Within G0W0 with spin-orbit coupling, wurtzite MgTe in P63mc is found to have a computed bandgap energy of 3.88 eV. Experiment gives MgTe (P63mc) a band gap of 3.49 eV (β, wurtzite, direct).
Within r2SCAN+rVV10, HfBaLi2S4 in I-42m, No. 121 is found to have a net spin moment of 0.00 Bohr magnetons per atom.
the Pd2B (100) surface in Pa-3, No. 205 was studied in the study of adsorption in BEEF-vdW (on RPBE's structures), where its BEEF-vdW ensemble uncertainty in the H adsorption energy equals 0.16 eV, its BEEF-vdW ensemble uncertainty in the S adsorption energy equals 0.16 eV and its BEEF-vdW ensemble standard deviation of E_ads(H) − E_ads(S) equals 0.11 eV.
A H_{i} center in Mo7TaN12 in Cm, No. 8 was studied in DFT-r2SCAN, where its change in total cell magnetisation on addition of one hydrogen atom equals 0.00 Bohr magnetons.
Within DFT-r2SCAN, Co11Ga in P4/mmm is found to have a V/N of 11.1 Å³ per atom.
Within DFT-HSE06, CrGaCs3N4 in Pnna, No. 52 is found to have a computed minimum vertical gap between the valence and conduction bands of 1.83 eV.
Within DFT-r2SCAN, La3IrO7 in Cmcm is found to have an E_f of -2.86 eV/atom.
Zn2SiO4 phase II was studied in G0W0 with spin-orbit coupling, where its computed bandgap energy equals 5.72 eV. Experiment gives Zn2SiO4 (willemite, R-3) a band gap of 5.4 eV.
Zr4Tl2N3 in R-3m, No. 166 was studied in DFT-r2SCAN, where its E_f equals -1.32 eV/atom.
Within r2SCAN+rVV10, the (01-12) surface of NaYZn2S4 in P-3m1 is found to have an ionization potential (IP) of 5.37 eV.
K4Ge2Te in Fd-3m was studied in DFT-HSE06, where its computed minimum vertical gap between the valence and conduction bands equals 2.04 eV and its computed band gap with SOC equals 1.96 eV.
Be6SiCl4F12 in I-43m was studied in DFT-r2SCAN, where its density equals 2.25 g/cm^3, its signed distance to the hull of all other phases (positive above) equals 37 meV/atom and its cohesive energy equals 4.90 eV/atom.